Simulation summary

crystal  symmetry  system  functional  calculated lowest direct band-gap energy E_dir [eV]
half-Heusler NbCoGe  -  (110) surface, 18.0-Å-thick slab  HISS  0.553
Na3Ca2TaO6  Fddd  -  HSEsol  5.934